{"formula": "Li2ClBr", "sg": "P-4m2, No. 115", "case": "at 1 GPa", "xc": "r2SCAN+D3(BJ)", "lowest optical-branch frequency at the BZ center (negative for an imaginary mode) [1/cm]": 86.72, "mean clamped-ion dielectric constant": 2.609, "long-wavelength refractive index n_∞ averaged over polarisation directions": 1.615, "double refraction (n_e − n_o)": -0.001}
{"formula": "Cu2SiSe3", "sg": "Imm2", "xc": "PET-OMat-S (machine-learned potential)", "lowest optical-branch frequency at the BZ center (negative for an imaginary mode) [1/cm]": 56.02}
{"formula": "indium aluminum nitride (In2AlN3)", "sg": "P-3m1, No. 164", "case": "-2.4% biaxial strain in (0001), no Poisson relaxation", "xc": "CHGNet 0.3.0 (machine-learned potential)", "strain-induced change in total energy [meV atom⁻¹]": 19.62, "average in-plane stress (σ_xx + σ_yy)/2 (tensile > 0) [GPa]": -12.40}
{"formula": "GeBiTe2Se", "sg": "C2", "case": "+0.5% biaxial strain in the (001) plane", "xc": "LDA", "strain-induced change in total energy [meV atom⁻¹]": 0.304, "average in-plane stress (σ_xx + σ_yy)/2 (tensile > 0) [GPa]": 0.341}
{"formula": "sodium copper silver chloride (Na2CuAg3Cl6)", "sg": "C2, No. 5", "case": "under biaxial strain of -3.6% in the (100) plane", "xc": "HSE06", "calculated band gap [eV]": 2.7}
{"formula": "strontium cobalt fluoride (SrCoF6)", "sg": "R-3m, No. 166", "case": "+2.25% [1-100] uniaxial strain, lateral dimensions fixed", "xc": "r²SCAN", "lowest optical-branch frequency at the BZ center (negative for an imaginary mode) [1/cm]": -29.73}
{"formula": "HgZn5Se6", "sg": "C222", "xc": "PBEsol", "lowest optical-branch frequency at the BZ center (negative for an imaginary mode) [1/cm]": 37.52}
{"formula": "KMgPCl6", "sg": "P312, No. 149", "case": "under biaxial strain of +3.6% in the (10-10) plane", "xc": "r²SCAN", "remark": "without LO-TO splitting", "maximum zone-center phonon frequency (no LO-TO splitting) [1/cm]": 370}
{"formula": "Al4AsSe3", "sg": "I4/mmm, No. 139", "case": "in the Al4AsS3 lattice", "xc": "PBEsol", "lowest optical-branch frequency at the BZ center (negative for an imaginary mode) [1/cm]": 79.79}
{"formula": "BeMgCd2Se4", "sg": "P-42m", "xc": "r²SCAN", "mean clamped-ion dielectric constant": 5.684, "long-wavelength refractive index n_∞ averaged over polarisation directions": 2.384, "double refraction (n_e − n_o)": 0.029}
{"formula": "SrCa2TeO6", "sg": "R-3, No. 148", "xc": "optPBE-vdW", "arithmetic mean of the Voigt and Reuss shear moduli [GPa]": 52.41, "polycrystalline Young's modulus (Hill) [GPa]": 133.6, "elastic constant C11 [GPa]": 189.6, "elastic constant C12 [GPa]": 76.61, "elastic constant C13 [GPa]": 50.99}
{"formula": "CaYSeS", "sg": "R3m, No. 160", "xc": "HSE06", "elastic constant C13 [GPa]": 48.42, "elastic constant C33 [GPa]": 117.2, "elastic constant C44 [GPa]": 60.17, "Poisson's ratio from the Hill-averaged bulk and shear moduli": 0.231, "polycrystalline longitudinal sound velocity [km s⁻¹]": 5.586, "transverse acoustic velocity v_T in polycrystalline form [km s⁻¹]": 3.306}
{"formula": "yttrium indium nitride (YInN2)", "sg": "I41/amd, No. 141", "xc": "PET-OMAD-S+D3(BJ) (machine-learned potential)", "remark": "without LO-TO splitting", "maximum zone-center phonon frequency (no LO-TO splitting) [1/cm]": 512}
{"formula": "PdGeS2Se", "sg": "C2/m", "xc": "r2SCAN+rVV10", "orientationally averaged effective hole mass (harmonic average) [m₀]": 1.335, "highest Gamma-point phonon wavenumber of the calculated cell [1/cm]": 414.5}
{"formula": "intermetallic SrAu2Sn2", "sg": "I4/mmm, No. 139", "xc": "r²SCAN", "calculated band gap [eV]": 0.0}
{"formula": "In3AlN3P", "sg": "P3m1, No. 156", "xc": "HSE06", "calculated band gap [eV]": 0.0}